Compound  Case  Method  Remark  Result
amorphous HfO2 with 6.7 OH per nm²  dimethylbis(methylcyclopentadienyl)hafnium adsorbed on a full inhibitor layer of acetic acid (bound by AcOH + OH* → C2H3O2* + H2O; 6.7 per nm²), 1.19 nm² cell  transition-state theory on r²SCAN+rVV10  not checked against measurements; one patch of a glass that a learned potential made; with estimated vibrations  Arrhenius activation energy of molecular desorption at 250 °C 0.73 eV; log10 of the prefactor of molecular desorption in s⁻¹ at 250 °C 18.4; base-10 logarithm of the rate constant for desorption of the intact molecule in s⁻¹ at 150 °C 9.7; base-10 logarithm of the rate constant for desorption of the intact molecule in s⁻¹ at 250 °C 11.4; base-10 logarithm of the rate constant for desorption of the intact molecule in s⁻¹ at 350 °C 12.5
a-SiO2 with a surface OH coverage of 4.1 per nm²  MoCl5 adsorbed on a full inhibitor layer of 1,2,4-triazole (bound by triazole + OH* → C2H2N3* + H2O; 3.4 per nm²), supercell area of 1.45 nm²  transition-state theory on optB88-vdW//r²SCAN+rVV10  not checked against measurements; one patch of a glass that a learned potential made; the slab has a lower form; with estimated vibrations  Arrhenius activation energy of molecular desorption at 400 °C 1.49 eV; base-10 logarithm of the rate constant for desorption of the intact molecule in s⁻¹ at 250 °C 4.2; base-10 logarithm of the rate constant for desorption of the intact molecule in s⁻¹ at 400 °C 7.4; base-10 logarithm of the rate constant for desorption of the intact molecule in s⁻¹ at 550 °C 9.5
clean platinum (111) surface  tetrakis(dimethylamido)hafnium adsorbed on a full inhibitor layer of 3-hexyne (bound by hexyne → C6H9* + ½ H2; 3.0 per nm²), less one molecule per cell,, supercell area of 1.67 nm²  transition-state theory on optB88-vdW//r²SCAN+rVV10  not checked against measurements; with estimated vibrations  Arrhenius activation energy of molecular desorption at 250 °C 1.12 eV; base-10 logarithm of the rate constant for desorption of the intact molecule in s⁻¹ at 150 °C 5.7; base-10 logarithm of the rate constant for desorption of the intact molecule in s⁻¹ at 250 °C 8.3; base-10 logarithm of the rate constant for desorption of the intact molecule in s⁻¹ at 350 °C 10.0
a-Al2O3 with a surface OH coverage of 7.2 per nm²  MoO2Cl2 adsorbed on a full inhibitor layer of 1,2-ethanedithiol (bound by ethanedithiol + OH* → C2H5S2* + H2O; 2.7 per nm²), supercell area of 1.11 nm²  transition-state theory on ωB97M-V//r²SCAN+rVV10  not checked against measurements; one patch of a glass that a learned potential made; the slab has a lower form; with estimated vibrations  Arrhenius activation energy of molecular desorption at 400 °C 1.02 eV; base-10 logarithm of the rate constant for desorption of the intact molecule in s⁻¹ at 250 °C 8.7; base-10 logarithm of the rate constant for desorption of the intact molecule in s⁻¹ at 400 °C 10.9; base-10 logarithm of the rate constant for desorption of the intact molecule in s⁻¹ at 550 °C 12.3
a-InGaZnO4 with a surface OH coverage of 6.9 per nm²  HfCl4 adsorbed on a full inhibitor layer of (dimethylamino)trimethylsilane (bound by SiMe3(NMe2) + H* → SiC3H9* + C2H7N; 3.4 per nm²), less one molecule per cell,, supercell area of 1.16 nm²  transition-state theory on r²SCAN+rVV10  not checked against measurements; it binds more strongly between the inhibitors; one patch of a glass that a learned potential made; the slab has a lower form; with estimated vibrations  Arrhenius activation energy of molecular desorption at 250 °C 0.39 eV; log10 of the prefactor of molecular desorption in s⁻¹ at 250 °C 16.5; base-10 logarithm of the rate constant for desorption of the intact molecule in s⁻¹ at 150 °C 11.8; base-10 logarithm of the rate constant for desorption of the intact molecule in s⁻¹ at 250 °C 12.7
clean ruthenium (0001) surface  H2 adsorbed on a full inhibitor layer of methanesulfonic acid (bound by MeSO3H → CH3SO3* + ½ H2; 5.7 per nm²), supercell area of 1.57 nm²  transition-state theory on r²SCAN+rVV10  this method missed its lab check on layers' densities and losses; the reference surface relaxed to a lower form  Arrhenius activation energy of molecular desorption at 250 °C 0.68 eV; log10 of the prefactor of molecular desorption in s⁻¹ at 250 °C 14.8; base-10 logarithm of the rate constant for desorption of the intact molecule in s⁻¹ at 150 °C 6.8; base-10 logarithm of the rate constant for desorption of the intact molecule in s⁻¹ at 250 °C 8.3; base-10 logarithm of the rate constant for desorption of the intact molecule in s⁻¹ at 350 °C 9.4; base-10 logarithm of the rate constant for desorption of the intact molecule in s⁻¹ at 450 °C 10.1
pristine C54-TiSi2(001)  MoCl5 adsorbed on a full inhibitor layer of acetylacetone (enol) (bound by Hacac → C5H7O2* + H*; 2.6 per nm²), supercell area of 1.57 nm²  transition-state theory on rev-vdW-DF2//r²SCAN+rVV10  not checked against measurements; each molecule is taken to wait as the bound ion; the adsorbed precursor is ionized, so this holds only at about one per cell; the slab has a lower form; with estimated vibrations  Arrhenius activation energy of molecular desorption at 400 °C 1.76 eV; base-10 logarithm of the rate constant for desorption of the intact molecule in s⁻¹ at 250 °C -0.2; base-10 logarithm of the rate constant for desorption of the intact molecule in s⁻¹ at 400 °C 3.7; base-10 logarithm of the rate constant for desorption of the intact molecule in s⁻¹ at 550 °C 6.0
amorphous WO3 with 4.1 OH per nm² (a model of tungsten's native oxide)  trimethoxy(propyl)silane adsorbed, 1.46 nm² cell  transition-state theory on r²SCAN+rVV10  not checked against measurements; one patch of a glass that a learned potential made  Arrhenius activation energy of molecular desorption at 250 °C 1.15 eV; log10 of the prefactor of molecular desorption in s⁻¹ at 250 °C 19.9; base-10 logarithm of the rate constant for desorption of the intact molecule in s⁻¹ at 150 °C 6.2; base-10 logarithm of the rate constant for desorption of the intact molecule in s⁻¹ at 250 °C 8.8; base-10 logarithm of the rate constant for desorption of the intact molecule in s⁻¹ at 350 °C 10.6; base-10 logarithm of the rate constant for desorption of the intact molecule in s⁻¹ at 450 °C 11.8